Calculated properties

crystal & space group & system & theory & remark & result \\
\hline
rhombohedral CaSn₂N₂ & R3̄m & - & HSE06+D3(BJ) & - & computed electronic band gap 1.78 eV \\
trigonal HfZrTiSe₆ & P312 & at 2 GPa & r²SCAN+SOC & - & computed electronic band gap 0.00 eV \\
tetragonal TaAu & P4/nmm & 2 + 2 superlattice & DFT-PBEsol & - & atomic volume 17.2 Å^3/atom \\
tetragonal MnBeZn₂O₄ & I4̄2m & on the lattice of MgBeZn2O4 & hybrid DFT (HSE06) & - & highest spin magnetic moment among all atomic sites 4.220 Bohr magnetons \\
rhombohedral Ca₂Pd₃Zn & R3̄m & - & hybrid DFT (HSE06) & without LO-TO splitting & top zone-centre optical mode 228 cm⁻¹ \\
orthorhombic Cs₂HgBr & Cmcm & - & DFT (r2SCAN) & without LO-TO splitting & top zone-centre optical mode 80 cm⁻¹ \\
cubic MoN₂ & Fd3̄m & - & DFT-PBEsol & without LO-TO splitting & top zone-centre optical mode 1168 cm⁻¹ \\
tetragonal TiSiC₂ & P4̄m2 & at 3 GPa & DFT (r2SCAN) & - & lattice constant a 3.174 Å; cell parameter along the c axis 4.597 Å; D_calc 3.586 g/cm³; mean nearest-neighbour distance 1.932 Å; shortest C–X distance (X in the first shell) 1.903 Å; maximum distance from C to its first-shell neighbors 2.019 Å \\